Computed values

reaction Ru(CH2CHCH2)2(cod)* → Ru(CH2CHCH2)(cod)* + CH2CHCH2* on Ru(0001) precovered with 7.5 CO per nm², 1.59 nm² cell, cod: 1,5-cyclooctadiene
functional: harmonic transition-state theory on rev-vdW-DF2
remark: this method missed its lab check on clean surfaces' barriers; the barrier may be too high, as the path starts above the reactants' lowest state; the saddle has no imaginary mode on a rigid slab; a lower path may have been missed; the saddle is mainly another motion than the bond's breaking; may be too fast, as any rise to the separated fragments isn't counted
log10(k_1/s⁻¹), forward step, T = 200 °C: 5.4
log10(k_1/s⁻¹), forward step, T = 300 °C: 6.7
log10(k_1/s⁻¹), forward step, T = 400 °C: 7.7

amorphous indium gallium oxide with an atomic In:Ga ratio of 3:1, O atom (bonded to 2 In and 1 Ga at 1.80 to 2.30 Å), defect-free, melt-quenched sample 5
functional: r2SCAN
remark: such values missed their lab check; a learned potential made the glass
¹⁷O quadrupolar coupling constant C_Q: 4.20 MHz
η_Q: 0.74

a single Zn adatom at a close-packed step of fcc Co(100)
functional: RPBE
first-neighbour Co distance at the step foot: 2.54 Å
Bader atomic charge at the step foot: 0.11 e
absolute Hirshfeld spin moment at the foot of the step: 0.08 μB

alpha-Al2O3 (R-3c), Li on Al's site, charge -1, spin 1/2, about C1 symmetry, nucleus: Li with 5 O at 1.83 to 2.23 Å, part of the defect, 2.41 Å from the atom with the most spin
functional: r2SCAN on HSE06 geometries
⁷Li Fermi contact coupling A_iso: -1.90 MHz
lithium-7 axial hyperfine parameter (A∥ − a_iso)/2: 1.57 MHz
⁷Li quadrupolar coupling constant C_Q: -0.16 MHz
Voronoi spin population of the atom: 0.000 electrons

C2H4 adsorbed on aminated monoclinic HfO2(001), with 3.8 bridging NH2 and 3.8 bridging OH per nm², coverage 0.95 per nm², intact
functional: r2SCAN+rVV10
remark: the surface is metastable, as it has a lower form
surface distortion energy: 0.01 eV
adsorbate preparation energy: 0.00 eV
interaction energy of the strained adsorbate and surface in the distortion/interaction analysis: -0.38 eV
nonlocal dispersion contribution to the adsorption energy: -0.20 eV
change in zero-point vibrational energy on adsorption: 0.04 eV
highest normal-mode wavenumber of the adsorbate in the harmonic approximation: 3219 cm⁻¹

the reaction MoO2Cl2* → MoOCl2* + O* on Si-terminated tetragonal MoSi2(112) precovered with 4.8 Cl per nm², 1.24 nm² cell
functional: harmonic transition-state theory on r2SCAN+rVV10//rev-vdW-DF2
remark: the same calculation in rev-vdW-DF2 missed its lab check on clean surfaces' barriers; the surface itself rearranges; the layer rearranges into a higher form than its reference, and a lower one may exist; the saddle has no imaginary mode on a rigid slab; may be too fast, as any rise to the separated fragments isn't counted
log10(k_1/s⁻¹), forward step, T = 200 °C: 9.6
log10(k_1/s⁻¹), forward step, T = 300 °C: 10.1
log10(k_1/s⁻¹), forward step, T = 400 °C: 10.5

clean bixbyite Sc2O3(111), reaction Sc* + 3 Hhfac(g) → Sc vacancy holding 3 H + Sc(hfac)3(g) at a top Sc atom (originally bonded to 5 O), simulation cell with a 1.67 nm² cross-section parallel to the surface
functional: RPBE//r2SCAN+rVV10
remark: r2SCAN+rVV10 missed its lab check on which materials etch; the last uptake includes an O atom's return to its site
overall energy of reaction per atom etched: -1.45 eV

amorphous oxide with a metal composition of In:Ga:Zn = 4:1:1, O atom (neighbours Ga at 1.88 Å (which has 4 O), Zn at 1.98 Å (4 O), In at 2.12 Å (6 O)), quenched structure 7, no defects, broadening of 1 eV, energy axis shifted so the ZnO peak matches experiment
functional: LAK with a full core hole on r2SCAN geometries
remark: not checked against measurements; a learned potential made the glass
σ_peak (O K-edge absorption, 1st of 3 peaks): 0.99 Mb
O K-edge XAS intensity at the top of peak 2 of 3 (as a cross section): 0.95 Mb
O K-edge XAS peak height (absolute cross section, 3rd of 3 peaks): 0.41 Mb

amorphous indium gallium oxide with an atomic In:Ga ratio of 1:2, O atom (bonded to 1 In and 2 Ga; 3.78 Å from the defect) at interstitial H (charge +1; as a hydroxyl; nearest metals Ga at 2.2 Å, Ga at 2.4 Å, Ga at 2.7 Å, Ga at 2.7 Å and Ga at 2.8 Å)
functional: HSE06 on r2SCAN geometries
remark: such values missed their lab check; a learned potential made the glass; includes a lasting rearrangement of the glass
¹⁷O quadrupolar coupling constant C_Q: 4.54 MHz

Ga_Zn-doped MgZnO2 (Pmc21) at 6.25% site fraction, 1.3×10²¹ Ga/cm³, ordered alloy, neutral dopants in a periodic supercell, undoped r2SCAN lattice parameters, without SOC
functional: r2SCAN
remark: not checked against measurements
free electrons per dopant: 1

β-Si3N4(0001) with a mixed termination of 6.0 NH and 6.0 Cl per nm², etch step (*N)2(*NH)SiCl + HCl(g) + H2O(g) → (*N)2SiCl2···*NH2 + H2O(g) (HCl adding across the Si-N back bond (to *NH), with H2O as the proton's relay), computational cell spanning 1.50 nm² in the surface plane
functional: transition-state theory on HSE06-D3(BJ)//r2SCAN+rVV10 with a CCSD(T) cluster correction
remark: r2SCAN+rVV10 missed its lab check on barriers; a higher saddle may lie on the way; a lower path may exist; the products lie above the transition state
log10 of the elementary-step rate constant in s⁻¹ from the adsorbed state at T = 25 °C: -29.8
log10 of the elementary-step rate constant in s⁻¹ from the adsorbed state at T = 250 °C: -13.4
log10 of the elementary-step rate constant in s⁻¹ from the adsorbed state at T = 600 °C: -4.9

amorphous phase of Hf2Si2O5N2, reaction Hf-N + HCl → Hf-Cl + H-N of one molecule with one Hf-N bond, lowest of all such bonds tested
functional: PBE0-D3(BJ) on r2SCAN+rVV10 geometries
remark: the same calculation in r2SCAN+rVV10 missed its lab check on reaction energies; a learned potential made the glass; the search is unsure in glasses with a metal; the attacked bond doesn't fully break
energy of the product minus that of the free molecule plus the empty glass: -1.64 eV

GaN, (Zn_Ga + Fe_Ga) complex, charge 0, spin 2, about C1 symmetry, nucleus: Fe with 4 N at 1.87 to 1.95 Å, part of the defect and with the most spin
functional: PBEsol on HSE06 geometries
remark: transition-metal guests' couplings missed their lab check; the orbital term is left out, and may be large
isotropic hyperfine constant a of iron-57: -11.6 MHz
anisotropic ⁵⁷Fe hyperfine coupling constant b (A∥ = a + 2b): 2.85 MHz

adsorbate-free θ-phase TaN(0001) with Ta as the top layer, ordered monolayer of the amine C12H27N (R-NH2 → RNH2*, R = dodecyl), packing density 4.48 molecules/nm², 1 per supercell
functional: rev-vdW-DF2
count of tail torsion angles in the gauche state: 0 per cell
mean number of surface anchoring bonds: 1 per molecule
adsorbate–surface N–Ta bond length: 2.33 Å

Ru/o-ZrO2/Ru stack in short circuit ((111)-oriented Pca2_1 film, (0001)-oriented metal), 6 cation planes thick, hcp Ru strained to fit the film, abrupt single-domain model, polarization counted from cubic fluorite, polarized from bottom to top, with one O vacancy just under cation plane 6 from the bottom (by its place in the cubic fluorite), on a site that is fourfold in the bulk, one per 46 Å², neutral cell, planes counted from the interface that the polarization points away from
functional: r2SCAN+rVV10
remark: not checked against measurements
average Bader charge of the cations in cation plane 1: 2.57 e
average Bader charge of the cations in cation plane 2: 2.68 e
average Bader charge of the cations in cation plane 3: 2.68 e
average Bader charge of the cations in cation plane 4: 2.68 e
average Bader charge of the cations in cation plane 5: 2.67 e
average Bader charge of the cations in cation plane 6: 2.39 e

monoclinic ZrO2 (P21/c), Ge on Zr's site next to Ta on Zr's site, charge -1
functional: r2SCAN
remark: such values missed their lab check, which had only other elements
initial-state Zr 3d core-level binding energy shift relative to the pristine crystal for an atom 4.1 Å from the defect center: -0.28 eV
mean initial-state Zr 3d binding energy shift of 2 atoms at 4.6 Å from the defect centre, relative to the pristine crystal: -0.16 eV
mean initial-state Zr 3d binding energy shift of 2 atoms at 5.2 Å from the defect centre, relative to the pristine crystal: -0.28 eV

gas-phase formation of RhH(acac)F(CO) from Rh(acac)(CO) and HF via oxidative addition, acac: acetylacetonate
functional: ωB97M-V//ωB97X-D3(BJ)
remark: this method missed its lab check on transition metals' reaction enthalpies; a species has a lower, rearranged form
H(products) − H(reactants) at 298 K: -47.1 kJ/mol
reaction Gibbs energy Δ_rG at 100 °C and 1 bar: 5.5 kJ/mol
reaction Gibbs energy Δ_rG at 200 °C and 1 bar: 19.7 kJ/mol
reaction Gibbs energy Δ_rG at 300 °C and 1 bar: 33.9 kJ/mol
reaction Gibbs energy Δ_rG at 400 °C and 1 bar: 48.0 kJ/mol

the gas-phase abstraction Rh(Me-amd)(CO)2 + Cl → Rh(CH3NC(CH3)NCH2)(CO)2 + HCl, Me-amd: N,N'-dimethylacetamidinate
functional: PBE0-D3(BJ)//ωB97X-D3(BJ)
remark: the same calculation in ωB97M-V missed its lab check on transition metals' reaction enthalpies
H(products) − H(reactants) at 298 K: -79.3 kJ/mol

gas-phase dissociation Ge(hmds)2⁻ → Ge(hmds) + hmds⁻, hmds: bis(trimethylsilyl)amido
functional: ωB97M-V//ωB97X-D3(BJ)
remark: not checked against measurements
0 K dissociation energy: 1.82 eV

InP, (V_P + Sn_In) complex, charge +1, spin 1/2, about Cs symmetry, nucleus: In with 4 P at 2.55 to 2.57 Å, 7.22 Å from the atom with the most spin
functional: DD-PBE0 on HSE06 geometries
remark: this charge is never the stable one
Voronoi spin population of the atom: 0.007 electrons

Si-H bond scission in SiH2(SiH3)-H by OH⁻ and N(CH3)4⁺ in aqueous solution (model of silicon), 3 extra explicit H2O, [preassociated etchant] = 1 M, associative mechanism
functional: r2SCAN-D4/SMD//B3LYP-D4
remark: this method missed its lab check; the change with temperature is unreliable
log10 of the per-bond transition state theory rate in s⁻¹ at 80 °C with 1 M preformed etchant complex: 3.5

Ni(TMEDA)Cl2* + Al(C2H5)3* → Ni(TMEDA)Cl* + Al(C2H5)3Cl* on Al-terminated NiAl(100), tmeda: tetramethylethylenediamine
functional: harmonic transition-state theory on optB88-vdW//rev-vdW-DF2
remark: the same calculation in rev-vdW-DF2 missed its lab check on barriers; the barrier may be far too high, as the path may not begin at the reactant's lowest pose
log10 of the forward rate coefficient in s⁻¹ per surface site at 200 °C, for unit coverages of the reactants: 6.3
log10 of the forward rate coefficient in s⁻¹ per surface site at 300 °C, for unit coverages of the reactants: 7.5
log10 of the forward rate coefficient in s⁻¹ per surface site at 400 °C, for unit coverages of the reactants: 8.3
300 °C reverse rate constant per site at unit coverages, log10(k/s⁻¹): 5.1

amorphous indium zinc oxide with an atomic In:Zn ratio of 1:1, Zn atom (bonded to 4 O; 2.89 Å from the defect) at interstitial H (charge -1; as H on metal; nearest metals In at 1.8 Å, In at 1.9 Å, Zn at 2.9 Å, Zn at 3.0 Å and Zn at 3.2 Å)
functional: LAK on r2SCAN geometries
remark: such values missed their lab check; a learned potential made the glass; usually not the lowest form at this charge
C_Q(⁶⁷Zn): 25.2 MHz

amorphous indium gallium oxide with an atomic In:Ga ratio of 1:1, In atom (bonded to 5 O; to 6 O without the defect; 3.81 Å from the defect) at an O vacancy holding two H (charge 0; as two H on metals; the missing O was bonded to 3 In and 1 Ga; nearest metals In at 1.9 Å, In at 2.1 Å, Ga at 2.4 Å, In at 2.5 Å and In at 3.9 Å)
functional: HSE06 on r2SCAN geometries
remark: such values missed their lab check, which had only other elements; a learned potential made the glass
C_Q (e²qQ/h) of ¹¹⁵In: 393 MHz

reaction Rh(CH2CHCH2)3(g) + 9/4 chd(g) → Rh(s) + 15/4 C6H6(g) + 21/4 H2(g), chd: 1,3-cyclohexadiene
functional: rev-vdW-DF2
remark: this method missed its lab check, putting depositions too far uphill
electronic reaction energy ΔE_r: -1.32 eV
reaction free energy ΔG(T = 200 °C, p_i = 1 bar for each gas): -5.50 eV
reaction free energy ΔG(T = 300 °C, p_i = 1 bar for each gas): -6.16 eV
reaction free energy ΔG(T = 400 °C, p_i = 1 bar for each gas): -6.84 eV

α-cristobalite SiO2(101) surface with 4.9 single silanol groups per nm², band of the Si-O stretch of OH bonded to Si (one mode per cell) at the reacting site after the step O-MoCl4* + H2S → O-MoCl3(SH)* + HCl (earlier: MoCl5 binds at O-H and loses Cl as HCl), cell covering 1.6 square nanometres
functional: r2SCAN+rVV10
remark: not checked against measurements; the product may have lower forms
surface-normal component of the infrared intensity per cell: 9.4 km/mol

bare anatase TiO2(101), reaction SiH3(NiPr2) → SiH3* + NiPr2* (dissociative adsorption), 1.16 nm² cell
functional: r2SCAN+rVV10
computed thin-slab band gap with surface states for the starting surface: 2.89 eV
computed thin-slab band gap including surface states at the transition state: 1.36 eV
computed thin-slab E_g including surface states in the adsorbed-product state: 1.41 eV

interstitial O near the a-HfO2/a-InGa3Zn2O8 interface, distance to interface 2 = 3.4 Å, in a-HfO2, local coordination 2 Hf + 1 O at q = +2, 3 Hf at q = -2
functional: HSE06
remark: one site in one model; a metastable level; includes a wider rearrangement of the stack; not converged with the cell's size; this method missed its lab check
+1/0 CTL referenced to the VBM of amorphous InGa3Zn2O8: 1.54 eV
E_CBM(a-InGa3Zn2O8) − ε(+1/0): 1.32 eV
+1/0 CTL referenced to the VBM of amorphous HfO2: 1.45 eV
E_CBM(a-HfO2) − ε(+1/0): 4.10 eV

MgZnO2 (Pmc21) with In on 6.25% of the Zn sites (1.3×10²¹ cm⁻³), ordered alloy, periodic array of neutral dopants, at the undoped r2SCAN lattice, no spin-orbit coupling
functional: TASK on r2SCAN geometries
remark: not checked against measurements
height of the Fermi level above the conduction band bottom in the undoped crystal with the same free-electron density and a uniform neutralising background: 1.032 eV

the second transition state in the aqueous cleavage of the Al-O bond of Al(OH)2(H2O)-OAl(OH)2(H2O) (a cluster model of Al2O3) by HCl, 3 further explicit waters, etchant at 1 mol/L, its parts already together, a path on which the metal first binds the new group; at this point: Al-O breaks
functional: ωB97M-V/SMD//B3LYP-D4
remark: the vibrations don't confirm a saddle
bond order (Wiberg) of the Al–O linkage to the departing fragment: 0.07

zirconium at the coincidence-lattice interface of copper (111) with the aluminum-terminated (0001) face of α-phase Al2O3, ground-state solute site, one solute per 0.72 nm² of interface, lattice-matched at 13:4 surface cells with a 13.9° twist, Al2O3 strained by -4.2% and -4.2%
functional: r2SCAN
remark: an idealized interface, with no sites tried inside the Al2O3
shortest Zr-O distance from the solute: 2.28 Å
shortest Zr-Cu distance from the solute: 2.85 Å
shortest Zr-Al distance from the solute: 2.96 Å
Bader charge of the Zr solute: 1.89 e
Voronoi volume of the Zr solute: 14.3 Å³

Al[CH3C(NCH3)2](C2H5)2 adsorbed at the Al-terminated (10-11) facet of Ni2Al3, Me-amd: N,N'-dimethylacetamidinate
functional: optB88-vdW//rev-vdW-DF2
remark: the same calculation in rev-vdW-DF2 missed its lab check on binding energies
harmonic Gibbs free energy of adsorption at 10 Pa and 200 °C: -0.67 eV
harmonic Gibbs free energy of adsorption at 10 Pa and 300 °C: -0.30 eV
harmonic Gibbs free energy of adsorption at 10 Pa and 400 °C: 0.06 eV